Simulation summary

amorphous SiO$_{2}$ film surface with an areal OH density of 4.1/nm², reaction O-[C5H15N2Si]* + Ru(EtCp)2 → O-Ru(EtCp)* + [C5H15N2Si]EtCp (Ru(EtCp)2 = bis(ethylcyclopentadienyl)ruthenium) at a full inhibitor layer of tris(dimethylamino)(methyl)silane (bound by SiMe(NMe2)3 + H* → SiC5H15N2* + C2H7N; 1.4 per nm²), 1.45 nm² surface unit cell, gas-phase pressure of 10 Pa; transition-state theory on optB88-vdW//r²SCAN+rVV10 (remark: not checked against measurements; from a constrained structure, not a true saddle; one patch of a glass that a learned potential made; the final products' energy is unknown; the slab has a lower form; with estimated vibrations); log10(net TOF / s⁻¹) at 150 °C, without competing reactions -47.5; log10(net TOF / s⁻¹) at 250 °C, without competing reactions -39.0; log10(net TOF / s⁻¹) at 350 °C, without competing reactions -33.3
NH$_{2}$/NH-terminated amorphous Si$_{3}$N$_{4}$ (4.3 NH$_{2}$/nm², 4.3 NH/nm²), reaction NH2* + Si(nBu)(OH)3 → C4H11O3Si* + NH3 (Si(nBu)(OH)3 = butyltrihydroxysilane), 1.16 nm² surface unit cell, gas-phase pressure of 10 Pa; transition-state theory on r²SCAN+rVV10 (remark: this method missed its lab check on sticking probabilities; its edge-sharing tetrahedra may be unusually reactive; one patch of a glass that a learned potential made; the slab has a lower form; with estimated vibrations); log10(net TOF / s⁻¹) at 150 °C, without competing reactions -1.1; log10(net TOF / s⁻¹) at 250 °C, without competing reactions -1.3; log10(net TOF / s⁻¹) at 350 °C, without competing reactions -1.7; log10(net TOF / s⁻¹) at 450 °C, without competing reactions -2.0
amorphous Al$_{2}$O$_{3}$ film surface with an areal OH density of 7.2/nm², reaction [C4H9O3P]H* + MoCl5 → [C4H9O3P]MoCl4* + HCl at a full inhibitor layer of butylphosphonic acid (bound by BuPO3H2 + OH* → PC4H10O3* + H2O; 5.4 per nm²), 1.11 nm² surface unit cell, gas-phase pressure of 10 Pa; transition-state theory on HSE06-D3(BJ)//r²SCAN+rVV10 (remark: not checked against measurements; a chelated product may be lower; from a constrained structure, not a true saddle; one patch of a glass that a learned potential made; the reference layer relaxed to a lower form; the slab has a lower form; the true top may be higher; with estimated vibrations); log10(net TOF / s⁻¹) at 250 °C, without competing reactions -14.7; log10(net TOF / s⁻¹) at 400 °C, without competing reactions -12.0; log10(net TOF / s⁻¹) at 550 °C, without competing reactions -10.2
(2×1) oxygen-covered W(110) surface (½ ML in threefold sites), reaction HfCp(NMe2)3 → C11H22HfN3* + H* (by C-H scission, on the surface's metal atoms; HfCp(NMe2)3 = (cyclopentadienyl)tris(dimethylamido)hafnium), 1.13 nm² surface unit cell, gas-phase pressure of 10 Pa; transition-state theory on rev-vdW-DF2//r²SCAN+rVV10 (remark: this method missed its lab check on sticking probabilities; assumes that the H is carried off; crowded by its periodic images; with estimated vibrations); log10(net TOF / s⁻¹) at 150 °C, without competing reactions -2.0; log10(net TOF / s⁻¹) at 250 °C, without competing reactions -3.0; log10(net TOF / s⁻¹) at 350 °C, without competing reactions -3.7; log10(net TOF / s⁻¹) at 450 °C, without competing reactions -4.1
amino-functionalized HfO$_{2}$(001) (monoclinic phase, μ-NH$_{2}$ coverage 3.8/nm², μ-OH coverage 3.8/nm²), reaction BuSH → SBu* + H* (by S-H scission; BuSH = butanethiol), 1.06 nm² surface unit cell, gas-phase pressure of 10 Pa; transition-state theory on r²SCAN+rVV10 (remark: this method missed its lab check on sticking probabilities; the product can fall back, so it assumes a further step that takes 1 s; the slab has a lower form; with estimated vibrations); log10(net TOF / s⁻¹) at 150 °C, without competing reactions -5.1; log10(net TOF / s⁻¹) at 250 °C, without competing reactions -6.8; log10(net TOF / s⁻¹) at 350 °C, without competing reactions -8.0; log10(net TOF / s⁻¹) at 450 °C, without competing reactions -8.8
hydroxylated monoclinic ZrO2(-111), with 4.5 bridging OH per nm², carrying the product of Mo(CO)6 → Mo(CO)5* + CO, reaction Mo(CO)5* + H2 → Mo(CO)5(H2) (which leaves the surface), 1.33 nm² surface unit cell, gas-phase pressure of 10 Pa; transition-state theory on r²SCAN+rVV10 (remark: not checked against measurements); log10(net TOF / s⁻¹) at 150 °C, without competing reactions -6.7; log10(net TOF / s⁻¹) at 250 °C, without competing reactions -4.7; log10(net TOF / s⁻¹) at 350 °C, without competing reactions -3.4; log10(net TOF / s⁻¹) at 450 °C, without competing reactions -2.5
bare Ru(0001), reaction [C5H6O2]H* + Ti(NMe2)4 → [C5H6O2]Ti(NMe2)3* + HNMe2 (Ti(NMe2)4 = tetrakis(dimethylamido)titanium) at a full inhibitor layer of acetylacetone (enol) (bound by Hacac → C5H7O2* + ½ H2; 2.5 per nm²), 1.57 nm² cell, gas at 10 Pa; transition-state theory on rev-vdW-DF2//r²SCAN+rVV10 (remark: not checked against measurements; with estimated vibrations); log10(net TOF / s⁻¹) at 150 °C, without competing reactions -3.9; log10(net TOF / s⁻¹) at 250 °C, without competing reactions -4.4; log10(net TOF / s⁻¹) at 350 °C, without competing reactions -4.8
clean (111) facet of Cu, reaction AlH3(NMe3) → AlH3* + NMe3* (AlH3(NMe3) = trihydrido(trimethylamine)aluminium), 0.88 nm² surface unit cell, gas-phase pressure of 10 Pa; transition-state theory on rev-vdW-DF2//r²SCAN+rVV10 (remark: this method missed its lab check on sticking probabilities; the product can fall back, so it assumes a further step that takes 1 s; the saddle may be that of another motion; with estimated vibrations); log10(net TOF / s⁻¹) at 150 °C, without competing reactions -3.3; log10(net TOF / s⁻¹) at 250 °C, without competing reactions -2.8; log10(net TOF / s⁻¹) at 350 °C, without competing reactions -3.7; log10(net TOF / s⁻¹) at 450 °C, without competing reactions -4.9